{"compound": "SrZnAsF", "space_group": "P4/nmm", "system": "(102) surface, ZnF-terminated, with As beneath, from the bulk band edges", "method": "DFT (r2SCAN)", "ionization potential [eV]": 3.73}
{"compound": "sinoite (Si2N2O)", "system": "defect pair of B incorporated on the Si sublattice and interstitial H (B_Si–H_i)", "method": "hybrid DFT (HSE06)", "remark": "B_Si–H_i(-2) is lower with its parts further apart", "metastable (−2/−1) CTL above the VBM [eV]": 3.95, "metastable (−2/−1) CTL below the CBM [eV]": 2.65}
{"compound": "CaNiP2O7", "space_group": "P-1", "system": "(101) surface, O-terminated, with Ni beneath, from the bulk band edges", "method": "hybrid DFT (HSE06)", "ionization potential [eV]": 8.74}
{"compound": "Ni5Ge", "space_group": "C2/m", "system": "(001) surface, terminated by half a plane of Ge, with Ni beneath", "method": "DFT (r2SCAN)", "tensile surface stress τ averaged over in-plane directions [N/m]": 2.1}